Calculated properties

Pt3Bi4Te2 in P31m
functional: PET-OMat-S (machine-learned potential)
energy of formation: -0.27 eV per atom

Pd-Cu-In compound Pd5CuIn2 in Pbam, substitutional Ag impurity at the Cu site, substitution level 1/4
functional: r²SCAN+SOC
density of states within about 0.4 eV of the Fermi level: 0.359 states/eV per atom

Co-Ga-Al compound Co3GaAl2 in P4/mmm, (1 1 0) face, d_slab = 4.0 Å
functional: TASK
density of states within about 0.2 eV of the Fermi level: 0.907 states/eV per atom
spin polarisation near the Fermi level: -62.97 %
largest spin moment on one atom: 1.550 μB

niobium molybdenum silicide Nb2Mo3Si10 in Fmmm
functional: PBEsol
remark: without LO-TO splitting
top optical phonon: 412 cm⁻¹

nickel(III) phosphate in I41md
functional: r2SCAN
density: 4.999 g/cm³
mean distance to the nearest neighbour: 1.675 Å
lattice constant a: 6.140 Å
lattice constant c: 5.416 Å
mean distance from P to its 6 nearest neighbours: 1.749 Å

Au-Ni-Bi compound AuNiBi in F-43m, neutral Bi monovacancy, 24-atom simulation cell
functional: OFR2
density of states within about 0.4 eV of the Fermi level: 0.654 states/eV per atom

calcium platinum phosphide CaPtP in P213
functional: r2SCAN
energy of formation: -1.25 eV per atom

calcium rhodium antimonide Ca2Rh2Sb in C2/c
functional: optPBE-vdW
density of states within about 0.2 eV of the Fermi level: 0.316 states/eV per atom

Sr-Ca-Au compound Sr4Ca3Au2 in C2/m
functional: BEEF-vdW
remark: doubtful: it includes the strain energy of another functional's geometry
energy of formation: -0.39 eV per atom

Ag-Cu compound AgCu9 in Pmmm, neutral Cu monovacancy (site 3 of 5), 40-atom simulation cell
functional: r2SCAN
density of states within about 0.4 eV of the Fermi level: 0.284 states/eV per atom

Co-In compound CoIn2 in Fddd, (1 0 0) face, d_slab = 6.4 Å
functional: HSE06
remark: doubtful: it includes the strain energy of another functional's geometry
surface energy: -0.05 J/m²

Ca-Co-Ga compound CaCoGa4 in Pmma, neutral Ca monovacancy, 24-atom simulation cell
functional: r2SCAN
density of states within about 0.4 eV of the Fermi level: 0.427 states/eV per atom

yttrium nickel silicide YNi4Si in Cmmm
functional: SG4
density of states within about 0.4 eV of the Fermi level: 0.636 states/eV per atom

Sc3AsTe in P21/m, (0 1 0) face, d_slab = 3.9 Å
functional: r²SCAN+rVV10
density of states within about 0.2 eV of the Fermi level: 0.975 states/eV per atom

Sc3HfC2S2 in P3m1, (11-20) face, d_slab = 6.8 Å
functional: PBEsol
density of states within about 0.2 eV of the Fermi level: 0.344 states/eV per atom

Sr2La2O5 in Cmce, (001) surface, 13.6 Å film
functional: r2SCAN
electron affinity: 1.01 eV

Zn-In-Sn compound ZnInSn in F-43m, (1 1 0) face, d_slab = 4.6 Å
functional: HSE06
calculated band gap: 0.00 eV

potassium thallium copper chloride KTlCu2Cl4 in I222
functional: SCAN+rVV10
calculated band gap: 2.79 eV

palladium boride Pd2B in Pnnm, (0 1 0) face, d_slab = 5.1 Å
functional: HSE06
remark: doubtful
density of states within about 0.2 eV of the Fermi level: 0.359 states/eV per atom

titanium monotelluride in P4/nmm, neutral Ti self-interstitial, supercell of 32 atoms, under tellurium-rich conditions
functional: rVV10
defect formation energy: 3.31 eV

ordered HfS1.4Se0.6 in Cm, 2D form, 1 layer thick
functional: r²SCAN+D3(BJ)
mean distance to the nearest neighbour: 2.564 Å
height between the outermost atoms: 3.269 Å
lattice constant a: 3.677 Å
lattice constant b: 31.78 Å

Sc6P2Te3S in P-1
functional: r²SCAN+SOC
density of states within about 0.4 eV of the Fermi level: 0.450 states/eV per atom

Rh5Sn in Cmmm, (010) surface, 5.8 Å film
functional: HSE06
density of states within about 0.2 eV of the Fermi level: 0.983 states/eV per atom

copper vanadium sulfide Cu3VS4 in I-42m, substitutional Mo impurity at the vanadium site, substitution level 1/4
functional: r2SCAN
lattice constant a: 5.254 Å
lattice constant c: 10.35 Å
mean distance from the doped site to its 4 nearest neighbours: 2.250 Å
change in volume per atom: 0.743 %

Mg-La-Bi compound MgLa3Bi5 in P63/mcm
functional: r2SCAN
lattice constant a: 9.852 Å
lattice constant c: 6.594 Å

AgInSSe in I212121, substitutional Ge impurity at the In site, substitution level 1/8
functional: r2SCAN
lattice constant a: 5.919 Å
lattice constant b: 6.088 Å
lattice constant c: 11.58 Å
mean distance from the doped site to its 4 nearest neighbours: 2.460 Å
change in volume per atom: -0.597 %

Heusler MnCo2Sn, substitutional Zn impurity at the Co site, substitution level 1/16
functional: r2SCAN
substitution energy: 0.45 eV

Ru-Rh-Al compound Ru5Rh2Al7 in P2/m, substitutional Co impurity at the Rh site, substitution level 1/4
functional: PBEsol
density of states within about 0.4 eV of the Fermi level: 0.637 states/eV per atom

NiZrGeAs in P4/nmm, substitutional Al impurity at the Ni site, substitution level 1/8
functional: PBEsol
substitution energy: 0.08 eV

Fe-Ga compound FeGa5 in I4/mcm, substitutional Pt impurity at the Fe site, substitution level 1/8
functional: r²SCAN+rVV10
remark: doubtful: it includes the strain energy of another functional's geometry
substitution energy: -1.55 eV

rubidium niobium chloride Rb2NbCl6 in Fm-3m, substitutional Bi impurity at the Nb site, substitution level 1/4
functional: HSE06
substitution energy: 0.69 eV

titanium oxide Ti4O5 in I4/m
functional: r2SCAN
lattice constant a: 6.596 Å
lattice constant c: 4.144 Å
expt.: a = 6.594 Å (ordered tetragonal superstructure, long annealed at 700 and 400 C)